DFT results

r2SCAN+rVV10 gives a top Cr atom (originally bonded to 5 F) carrying 3 acac (the surface has 3 F fewer) on (01-12) CrF3 at the fivefold site (lateral cell area of 1.27 nm²) (remark: a state may be metastable; crowded by its periodic images) a Bader charge of the Cr atom of 2.00 e, a total Bader charge of the ligands of -1.53 e, an outward displacement of the Cr atom of 1.99 Å, a length of the Cr atom's shortest bond to the surface of 1.97 Å and a number of the Cr atom's remaining bonds to the surface of 3.